{"formula": "OsAl2", "sg": "I4/mmm", "case": "+1.6% biaxial strain in the (001) plane, other dimensions held", "xc": "DFT (r2SCAN)", "E_strain [meV/atom]": 10.38, "mean in-plane stress σ_∥ (positive = tensile) [GPa]": 7.240}